Computed values

the aqueous cleavage of the Ti-O bond of TiF3-OTi(OH)3 (a cluster model of TiO2) by HF with H3O⁺, 3 further explicit waters, etchant at 1 mol/L, its parts already together, a path on which the metal first binds the new group by ωB97M-V/SMD//B3LYP-D4 (remark: this method missed its lab check; includes the metal's uptake of water; the metal may hold too few waters; forms with a further bridge, which can be much lower, were left out) -> ΔG of the reactant complex vs. separated reactants (25 °C) -67.7 kJ mol⁻¹, relative Gibbs energy of the post-reaction complex (25 °C, separated reactants as zero) -77.7 kJ mol⁻¹
aqueous Si(OH)₃-OSiH₃ + H₃PO₄ reaction (Si–O cleavage, SiO₂ cluster model), with 6 extra explicit water molecules and 1 M etchant, via an associative route by PBE0-D3(BJ)/SMD//B3LYP-D4 (remark: this method missed its lab check) -> ΔG of the reactant complex vs. separated reactants (25 °C) 12.9 kJ mol⁻¹, relative Gibbs energy of TS1 (Si-O formation, 25 °C, separated reactants taken as zero) 56.7 kJ mol⁻¹, ΔG of the first intermediate (adduct) vs. separated reactants at 25 °C 48.8 kJ mol⁻¹, G(TS3, Si-O breaking) − ΣG(isolated reactants) at 25 °C 72.2 kJ mol⁻¹, relative Gibbs energy of the post-reaction complex (25 °C, separated reactants as zero) 27.9 kJ mol⁻¹
aqueous-phase Si–H hydrolysis by H2O in the Si(SiH₃)₃-H cluster model of Si, +6 explicit H2O, pure H2O, direct, no adduct by r²SCAN-D4/SMD//B3LYP-D4 (remark: this method missed its lab check) -> ΔG of the reactant complex vs. separated reactants (25 °C) 21.7 kJ mol⁻¹, relative Gibbs free energy of the TS for Si–O formation, Si–H cleavage and 4 H transfers at 25 °C (separated reactants = 0) 127.9 kJ mol⁻¹, relative Gibbs energy of the post-reaction complex (25 °C, separated reactants as zero) -20.3 kJ mol⁻¹
reaction of H₃O⁺(aq) with the MoO₃ model cluster MoO₂(OH)-OMoO₂OH that hydrolyzes the Mo–O bond, microsolvated by 4 additional H2O, c(etchant) = 1 mol/L, bond hydrolysis by ωB97M-V/SMD//B3LYP-D4 (remark: this method missed its lab check; includes the metal's uptake of water; the metal may hold too few waters; forms with a further bridge, which can be much lower, were left out) -> ΔG of the reactant complex vs. separated reactants (25 °C) 12.1 kJ mol⁻¹, free energy barrier to Mo–O bond breaking measured from the isolated reactants at 25 °C 42.8 kJ mol⁻¹, relative Gibbs energy of the post-reaction complex (25 °C, separated reactants as zero) 24.6 kJ mol⁻¹
oxidation by aqueous H₂O₂ of the Si–Si bond in silicon modeled as a Si(OH)₃–SiH₂OH cluster, 3 additional explicit water molecules, 1 M etchant, stepwise oxidation by r²SCAN-D4/SMD//B3LYP-D4 (remark: this method missed its lab check) -> ΔG of the reactant complex vs. separated reactants (25 °C) 3.9 kJ mol⁻¹, Gibbs free energy of the first transition state (Si-O bond formation and 2 H transfers) relative to the separated reactants at 25 °C 57.9 kJ mol⁻¹, ΔG of the first intermediate (adduct) vs. separated reactants at 25 °C 49.3 kJ mol⁻¹, second-intermediate free energy referenced to the free reactants (adduct, 25 °C) 41.9 kJ mol⁻¹, Gibbs energy of the third transition state relative to the separated reactants (Si-O forms, Si-Si breaks, O-O breaks and 2 H transfers, 25 °C) 43.8 kJ/mol, relative Gibbs energy of the post-reaction complex (25 °C, separated reactants as zero) -572.3 kJ mol⁻¹
aqueous cleavage of the Si-O bond of Si(C(CH3)3)(CH3)2-OSiH3 (a cluster model of a silylated oxide or low-k film) by F⁻, with 3 extra explicit water molecules and 1 M etchant, via an associative route by r²SCAN-D4/SMD//B3LYP-D4 (remark: this method missed its lab check) -> ΔG of the reactant complex vs. separated reactants (25 °C) 31.8 kJ mol⁻¹, relative Gibbs energy of TS1 (Si-F formation, 25 °C, separated reactants taken as zero) 100.1 kJ mol⁻¹, free energy of the adduct intermediate relative to the isolated reactants at 25 °C 97.0 kJ mol⁻¹, Gibbs free energy change ΔG on going from the separated reactants to the second TS (Si–O scission) at 25 °C 105.3 kJ mol⁻¹, relative Gibbs energy of the post-reaction complex (25 °C, separated reactants as zero) 45.6 kJ mol⁻¹
Si–Ge bond cleavage in SiH₂(GeH₃)-GeH₃ (a cluster model of SiGe) by HF₂⁻ in aqueous solution, with 4 extra explicit water molecules and 1 M etchant, via an associative route by ωB97M-V/SMD//B3LYP-D4 (remark: this method missed its lab check) -> ΔG of the reactant complex vs. separated reactants (25 °C) 26.4 kJ mol⁻¹, Gibbs free energy of the first transition state (Si-F bond formation and 2 H transfers) relative to the separated reactants at 25 °C 68.4 kJ mol⁻¹, ΔG of the first intermediate (adduct) vs. separated reactants at 25 °C 50.5 kJ mol⁻¹, second-intermediate free energy referenced to the free reactants (bond broken, entering group bonded to the centre, 25 °C) 75.5 kJ mol⁻¹, Gibbs energy ΔG at 25 °C of the third TS referenced to the separated reactants (Si–F bond formation accompanied by 2 hydrogen transfers) 80.6 kJ mol⁻¹, free energy of the third intermediate, with the bond cleaved and a new group attached to the centre, with respect to the isolated reactants at 25 °C 64.7 kJ mol⁻¹
OH⁻ attack on cluster-modeled low-k organosilicate (Si(OH)₃-CH₃) in water with Si-C bond rupture, with 6 extra explicit water molecules and 1 M etchant, via an associative route by ωB97M-V/C-PCM//B3LYP-D4 (remark: this method missed its lab check) -> ΔG of the reactant complex vs. separated reactants (25 °C) -12.6 kJ mol⁻¹, relative Gibbs energy of TS1 (Si-O bond forming and H transfer, 25 °C, separated reactants taken as zero) 52.5 kJ mol⁻¹, free energy of the adduct intermediate relative to the isolated reactants at 25 °C 31.3 kJ mol⁻¹, Gibbs free energy of TS2 (Si–C bond cleavage with H transfer) relative to the separated reactants at 25 °C 121.1 kJ mol⁻¹, relative Gibbs energy of the post-reaction complex (25 °C, separated reactants as zero) -103.6 kJ mol⁻¹
oxidation of the Si-Si bond of SiHF-Si by H₂O₂ with HF in water, on an edge of a ten-atom silicon cage capped with H as on a (100) face (cluster model), stepwise oxidation mechanism, with 3 additional explicit waters, etchant as a preformed complex at 1 M by ωB97M-V/SMD//B3LYP-D4 (remark: this method missed its lab check) -> ΔG of the reactant complex vs. separated reactants (25 °C) 21.5 kJ mol⁻¹, relative Gibbs energy of TS1 (Si-O bond forming and H transfer, 25 °C, separated reactants taken as zero) 45.1 kJ mol⁻¹, free energy of the adduct intermediate relative to the isolated reactants at 25 °C 43.0 kJ mol⁻¹, ΔG(TS2) vs. separated reactants (Si–O formation, Si–Si and O–O scission, H transfer, 25 °C) 69.7 kJ mol⁻¹, relative Gibbs energy of the post-reaction complex (25 °C, separated reactants as zero) -477.9 kJ mol⁻¹
aqueous oxidation of the SiHF-Si back bond at an edge site of an H-capped Si10 cluster modelling silicon (100), by H₂O₂ with F⁻, stepwise oxidation mechanism, with 3 additional explicit waters, etchant as a preformed complex at 1 M by r²SCAN-D4/SMD//B3LYP-D4 (remark: this method missed its lab check) -> ΔG of the reactant complex vs. separated reactants (25 °C) 18.4 kJ mol⁻¹, ΔG of the first intermediate (adduct) vs. separated reactants at 25 °C 19.4 kJ mol⁻¹, Gibbs energy ΔG at 25 °C of transition state 2 (2 hydrogen transfers) referenced to infinitely separated reactants 22.5 kJ mol⁻¹, second-intermediate free energy referenced to the free reactants (adduct, 25 °C) 19.4 kJ mol⁻¹, Gibbs energy of the third transition state relative to the separated reactants (2 Si-O bonds form, Si-Si breaks and O-O breaks, 25 °C) 26.2 kJ/mol, relative Gibbs energy of the post-reaction complex (25 °C, separated reactants as zero) -489.8 kJ mol⁻¹
the aqueous cleavage of the Si-O bond of Si(OSiH3)(CH3)2-OSiH3 (a cluster model of a low-k organosilicate) by water (helped by NH3), 3 further explicit waters, etchant at 1 mol/L, associative path by LC-ωPBE-D3(BJ)/SMD//B3LYP-D4 (remark: this method missed its lab check) -> ΔG of the reactant complex vs. separated reactants (25 °C) 32.5 kJ mol⁻¹, relative Gibbs energy of TS1 (Si-O bond forming and H transfer, 25 °C, separated reactants taken as zero) 75.5 kJ mol⁻¹, free energy of the adduct intermediate relative to the isolated reactants at 25 °C 76.2 kJ mol⁻¹, Gibbs free energy change ΔG on going from the separated reactants to the second TS (Si–O scission) at 25 °C 89.1 kJ mol⁻¹, relative Gibbs energy of the post-reaction complex (25 °C, separated reactants as zero) 32.5 kJ mol⁻¹
the aqueous cleavage of the Si-N bond of Si(CH3)3-NHSiH3 (a cluster model of SiCN) by two HF, 3 further explicit waters, etchant at 1 mol/L, its parts already together, associative path by ωB97M-V/C-PCM//B3LYP-D4 (remark: this method missed its lab check) -> ΔG of the reactant complex vs. separated reactants (25 °C) 21.8 kJ mol⁻¹, relative Gibbs energy of TS1 (Si-F bond forming and H transfer, 25 °C, separated reactants taken as zero) 38.8 kJ mol⁻¹, free energy of the adduct intermediate relative to the isolated reactants at 25 °C 21.4 kJ mol⁻¹, relative Gibbs energy of the post-reaction complex (25 °C, separated reactants as zero) -26.7 kJ mol⁻¹
Si–Si bond scission in Si(SiH₃)₃-SiH₃ (Si cluster model) by aqueous F⁻ in the presence of NH₄⁺, 3 extra explicit H2O, [preassociated etchant] = 1 M, direct route, no adduct by ωB97M-V/C-PCM//B3LYP-D4 (remark: this method missed its lab check) -> ΔG of the reactant complex vs. separated reactants (25 °C) 39.7 kJ mol⁻¹, G_rel of the intermediate after bond scission and attachment of a new group to the center (25 °C, reference: separated reactants) 119.2 kJ mol⁻¹, Gibbs free energy change from the isolated reactants to the second transition state (hydrogen transfer) at 25 °C 133.4 kJ mol⁻¹, relative Gibbs energy of the post-reaction complex (25 °C, separated reactants as zero) 3.9 kJ mol⁻¹
aqueous-phase hydrolysis of the Si-O linkage by water in the Si(OH)₂F-OSi(OH)₃ cluster representing SiO₂, microsolvated with 1 extra H2O, in neat H2O, associative (via adduct) by ωB97M-V/C-PCM//B3LYP-D4 (remark: this method missed its lab check) -> ΔG of the reactant complex vs. separated reactants (25 °C) 4.1 kJ mol⁻¹, relative Gibbs energy of TS1 (Si-O formation, 25 °C, separated reactants taken as zero) 38.4 kJ mol⁻¹, ΔG of the first intermediate (adduct) vs. separated reactants at 25 °C 37.4 kJ mol⁻¹, Gibbs energy ΔG at 25 °C of transition state 2 (2 hydrogen transfers) referenced to infinitely separated reactants 79.5 kJ mol⁻¹, second-intermediate free energy referenced to the free reactants (adduct, 25 °C) 50.6 kJ mol⁻¹, relative Gibbs energy of the post-reaction complex (25 °C, separated reactants as zero) 24.5 kJ mol⁻¹
cleavage of the Si–Si bond in the Si cluster model Si(SiH₃)₂(OH)-SiH₃ by aqueous OH⁻, with 2 extra explicit water molecules and 1 M etchant, via an associative route by LC-ωPBE-D3(BJ)/SMD//B3LYP-D4 (remark: this method missed its lab check) -> ΔG of the reactant complex vs. separated reactants (25 °C) -27.4 kJ mol⁻¹, relative Gibbs energy of TS1 (Si-O bond forming and H transfer, 25 °C, separated reactants taken as zero) 31.7 kJ mol⁻¹, ΔG of the first intermediate (adduct) vs. separated reactants at 25 °C 18.6 kJ mol⁻¹, G(TS2) − G(separated reactants) for the Si–Si bond-breaking step at 25 °C 33.3 kJ mol⁻¹, second-intermediate free energy referenced to the free reactants (bond broken, entering group bonded to the centre, 25 °C) 12.5 kJ mol⁻¹, G_rel of the 3rd TS (H transfer, T = 25 °C, zero at separated reactants) 12.6 kJ mol⁻¹
aqueous cleavage of the Hf-N bond of Hf(NH2)3-NHHf(NH2)3 (a cluster model of a nitrogen-rich nitride of Hf) by OH⁻, microsolvated by 3 additional H2O, c(etchant) = 1 mol/L, bond hydrolysis by ωB97M-V/SMD//B3LYP-D4 (remark: this method missed its lab check; includes the metal's uptake of water; the metal may hold too few waters; forms with a further bridge, which can be much lower, were left out) -> ΔG of the reactant complex vs. separated reactants (25 °C) -338.0 kJ mol⁻¹, free energy barrier to Hf–N bond breaking measured from the isolated reactants at 25 °C -278.4 kJ mol⁻¹